First-principles data

r²SCAN+rVV10 run on trigonal CaY2BiPo2 (P-3m1) finished: density = 7.27 g/cm³, energy above competing phases = 1 meV/atom, cohesive energy = 4.40 eV/atom, states at Fermi level = 0.28 per eV per atom
r2SCAN run on tetragonal ordered PdIn0.8Ga0.2 (P4/mmm) finished: density = 10.45 g/cm³, energy above competing phases = 31 meV/atom, cohesive energy = 3.85 eV/atom, states at Fermi level = 0.33 per eV per atom
r2SCAN run on cubic AgTcO3 (Pm-3m) finished: density = 7.35 g/cm³, energy above competing phases = 144 meV/atom, cohesive energy = 4.62 eV/atom, states at Fermi level = 0.27 per eV per atom
r²SCAN+rVV10 run on monoclinic Mn4CrO5(OH)5 (Cm) finished: density = 4.04 g/cm³, energy above competing phases = 51 meV/atom, cohesive energy = 4.64 eV/atom
r2SCAN run on hexagonal LiSrP (P-6m2) finished: density = 3.09 g/cm³, energy above competing phases = 89 meV/atom, cohesive energy = 3.32 eV/atom
PBEsol run on tetragonal LaCu2Ga2 (I4/mmm) finished: density = 7.52 g/cm³, states at Fermi level = 0.56 per eV per atom
optB86b-vdW run on rhombohedral YBrF (R-3m) finished: density = 4.72 g/cm³
r2SCAN run on cryolite-type Na3LuF6 finished: density = 4.33 g/cm³, energy above competing phases = 42 meV/atom, cohesive energy = 4.79 eV/atom
r2SCAN run on monoclinic ZnP2S4 (Cc) finished: density = 2.66 g/cm³, energy above competing phases = 83 meV/atom, cohesive energy = 3.22 eV/atom
r2SCAN run on tetragonal MoPd4 (I4/m) finished: density = 11.70 g/cm³, cohesive energy = 4.48 eV/atom, states at Fermi level = 0.89 per eV per atom
r2SCAN run on tetragonal MgPt (P4/mmm) finished: density = 11.79 g/cm³, cohesive energy = 4.61 eV/atom, states at Fermi level = 0.20 per eV per atom
r2SCAN run on orthorhombic LiPd3H2 (Pmm2) finished: density = 8.68 g/cm³, cohesive energy = 3.34 eV/atom, states at Fermi level = 0.251 per eV per atom
r2SCAN run on BaAc3 (I4/mmm) finished: density = 7.01 g/cm³, cohesive energy = 3.07 eV/atom, states at Fermi level = 2.089 per eV per atom
optB86b-vdW run on Al2GeI8 (C2/m) finished: density = 4.33 g/cm³
r²SCAN+rVV10 run on orthorhombic Lu4Ni4Pb3 (Immm) finished: density = 11.65 g/cm³, cohesive energy = 4.74 eV/atom, states at Fermi level = 0.543 per eV per atom
r2SCAN run on trigonal CaMg2N2 (P-3m1) finished: density = 2.94 g/cm³
r2SCAN run on tetragonal SrSn3 (P4mm) finished: density = 6.13 g/cm³, energy above competing phases = 53 meV/atom, cohesive energy = 3.29 eV/atom, states at Fermi level = 0.25 per eV per atom
r2SCAN run on SrB2S4 (R3c) finished: density = 2.52 g/cm³, energy above competing phases = 17 meV/atom, cohesive energy = 4.80 eV/atom
r2SCAN run on MgPt2Bi3 (R3m) finished: density = 11.73 g/cm³, energy above competing phases = 55 meV/atom, cohesive energy = 3.71 eV/atom, states at Fermi level = 0.35 per eV per atom
r2SCAN run on trigonal SrCa8P (P-3m1) finished: density = 1.72 g/cm³, energy above competing phases = 43 meV/atom, cohesive energy = 2.48 eV/atom, states at Fermi level = 0.45 per eV per atom
r²SCAN+rVV10 run on TaSe3 (P21/m) finished: density = 7.94 g/cm³, energy above competing phases = -52 meV/atom, cohesive energy = 4.87 eV/atom, states at Fermi level = 0.15 per eV per atom
r2SCAN run on tetragonal K2ScReO6 (P4mm) finished: density = 5.12 g/cm³, energy above competing phases = 71 meV/atom, cohesive energy = 5.44 eV/atom
r²SCAN+rVV10 run on zinc blende HgSe (F-43m) finished: density = 8.00 g/cm³, cohesive energy = 1.95 eV/atom, states at Fermi level = 0.007 per eV per atom [observed: density = 8.25 g/cm³ (300 K), cohesive energy = 344 kJ/mol, or 1.78 eV per atom (heats of formation)]
r2SCAN run on MgCu2Al (P3m1) finished: density = 5.20 g/cm³, cohesive energy = 3.49 eV/atom, states at Fermi level = 0.232 per eV per atom
PBE run on In3AsTeSe2 (Pmm2) finished: density = 5.11 g/cm³, energy above competing phases = 24 meV/atom, cohesive energy = 2.89 eV/atom, states at Fermi level = 0.08 per eV per atom
r²SCAN+rVV10 run on rhombohedral NaSn2S (R-3m) finished: density = 4.02 g/cm³, energy above competing phases = 57 meV/atom, cohesive energy = 3.38 eV/atom, states at Fermi level = 0.02 per eV per atom
r²SCAN+D4 run on orthorhombic ordered Hf0.5Zr0.5NI (Pmm2) finished: density = 6.26 g/cm³, energy above competing phases = 1 meV/atom
r2SCAN run on Ca3C3S (P21/m), no spin finished: density = 2.44 g/cm³
r2SCAN run on rhombohedral Ba4Pd3Si5 (R3) finished: density = 5.55 g/cm³, energy above competing phases = 26 meV/atom, cohesive energy = 4.35 eV/atom, states at Fermi level = 0.40 per eV per atom
r2SCAN run on orthorhombic WCoP (Pnma) finished: density = 12.68 g/cm³, energy above competing phases = 7 meV/atom, cohesive energy = 5.73 eV/atom, states at Fermi level = 0.37 per eV per atom
PBE run on trigonal K3I2 (P-3m1) finished: density = 2.28 g/cm³, energy above competing phases = 43 meV/atom, cohesive energy = 2.21 eV/atom, states at Fermi level = 0.21 per eV per atom
r2SCAN run on orthorhombic Y2Cu (Pnma) finished: density = 5.39 g/cm³, energy above competing phases = 3 meV/atom, cohesive energy = 4.20 eV/atom, states at Fermi level = 0.80 per eV per atom